First-principles data

* Sc$_4$InC$_2$S in P$\bar{6}$m2, #187, substitutional Si on the In site (Si$_{In}$), 1 in 4: HISS density of states within about 0.4 eV of the Fermi level 0.102 states/eV per atom
* full-Heusler Co$_2$FeSi, substitutional Sn on the Fe site (Sn$_{Fe}$), 25% Sn: HSE density of states within about 0.4 eV of the Fermi level 0.115 states/eV per atom, spin polarisation near the Fermi level 98.12 %, net spin moment of the cell 20 μB, largest spin moment on one atom 3.324 μB
* Ta$_3$CrSe$_8$ in P$\bar{6}$m2, #187: rMS-RPBEl (remark: not the ground state) density of states within about 0.4 eV of the Fermi level 0.582 states/eV per atom, spin polarisation near the Fermi level 12.98 %, largest spin moment on one atom 2.676 μB
* ScTiCu4Al2 in Fddd, Zr substituting for Sc, 1 in 4: GGA-PBEsol density of states within about 0.4 eV of the Fermi level 0.340 states/eV per atom
* Hf$_3$Nb$_3$CoSb$_2$ in P$\bar{6}$2m, #189: r²SCAN density of states within about 0.4 eV of the Fermi level 0.510 states/eV per atom, shear modulus (Hill average) 77.72 GPa, Young's modulus (Hill average) 199.8 GPa, elastic constant C11 262.1 GPa, elastic constant C12 120.1 GPa, elastic constant C13 97.13 GPa
* Sr$_5$Cu$_3$ in Fmmm, #69: GGA-PBEsol (remark: doubtful: it relaxed to a cell whose proportions differ from the given one's by over 8%) density of states within about 0.4 eV of the Fermi level 0.680 states/eV per atom
* Ru3Al2Ge in P2/m: LDA density of states within about 0.4 eV of the Fermi level 0.582 states/eV per atom
* TaNbMoCr in F-43m, V substituting for Mo, 1 in 8: GGA-PBEsol density of states within about 0.4 eV of the Fermi level 0.945 states/eV per atom
* ordered Hf$_{0.5}$Ti$_{0.5}$NiCuIn in P$\bar{4}$m2, #115, substitutional Tl on the In site (Tl$_{In}$) (site 1 of 2), 1 in 8: GGA-PBEsol density of states within about 0.4 eV of the Fermi level 0.479 states/eV per atom
* Nb$_8$CN$_4$ in P4/mmm, #123: HSE density of states within about 0.4 eV of the Fermi level 0.439 states/eV per atom
* Ti2Mo2C3 in R-3m: GGA-PBEsol density of states within about 0.4 eV of the Fermi level 0.334 states/eV per atom
* CaVB$_4$ in P6/mmm, #191, neutral Ca vacancy (Vac$_{Ca}$), 24-atom cell: vdW-DF-C09 density of states within about 0.4 eV of the Fermi level 0.274 states/eV per atom
* A15 Nb$_3$Ge, substitutional Mn on the Nb site (Mn$_{Nb}$), 1 in 24: r²SCAN density of states within about 0.4 eV of the Fermi level 0.946 states/eV per atom, spin polarisation near the Fermi level -9.43 %, net spin moment of the cell 3.552 μB, largest spin moment on one atom 3.372 μB
* La$_3$ScZn$_4$ in P4/mmm, #123: OFR2 density of states within about 0.4 eV of the Fermi level 1.008 states/eV per atom
* TiCr2 in Fd-3m: HSE density of states within about 0.4 eV of the Fermi level 0.392 states/eV per atom
* Mn$_2$PtGe in P4/mmm, #123, substitutional In on the Ge site (In$_{Ge}$), 1 in 8: r2SCAN+rVV10 density of states within about 0.4 eV of the Fermi level 0.520 states/eV per atom, spin polarisation near the Fermi level -2.52 %, net spin moment of the cell 63.29 μB, largest spin moment on one atom 3.993 μB
* MgLaPd in P-62m, neutral Mg-on-La antisite, 27-atom cell: r²SCAN density of states within about 0.4 eV of the Fermi level 0.687 states/eV per atom
* La4IrSe2S in P2/m, Te substituting for Se (site 2 of 2), 1 in 8: HSE density of states within about 0.4 eV of the Fermi level 0.483 states/eV per atom
* Zr$_3$VC$_2$ in P6$_3$/mmc, #194, neutral C vacancy (Vac$_{C}$), 36-atom cell: HSE (remark: not the ground state; doubtful: the cells may differ in a second way, such as a distortion that only some of them made, so their differences needn't come from the stated change) density of states within about 0.4 eV of the Fermi level 0.440 states/eV per atom, spin polarisation near the Fermi level -23.41 %, net spin moment of the cell 10.89 μB, largest spin moment on one atom 2.142 μB
* Fe2NiAs in I4/mmm, Sn substituting for As, 1 in 9: r2SCAN+rVV10 density of states within about 0.4 eV of the Fermi level 0.420 states/eV per atom, spin polarisation near the Fermi level -17.11 %, net spin moment of the cell 52.64 μB, largest spin moment on one atom 2.891 μB
* ordered Zr$_{0.5}$Ti$_{0.5}$PdSi$_2$ in Pm, #6: r²SCAN density of states within about 0.4 eV of the Fermi level 0.414 states/eV per atom
* Pt$_2$Te$_3$ in C2/m, #12: r²SCAN density of states within about 0.4 eV of the Fermi level 0.280 states/eV per atom
* CrPt$_5$P in P4/mmm, #123, substitutional Sb on the Cr site (Sb$_{Cr}$), 1 in 4: OFR2 density of states within about 0.4 eV of the Fermi level 0.605 states/eV per atom, spin polarisation near the Fermi level 58.32 %, net spin moment of the cell 11.31 μB, largest spin moment on one atom 3.378 μB
* LaPtNi$_4$ in Cmmm, #65: r2SCAN+rVV10 density of states within about 0.4 eV of the Fermi level 0.835 states/eV per atom, spin polarisation near the Fermi level -50.36 %, largest spin moment on one atom 0.538 μB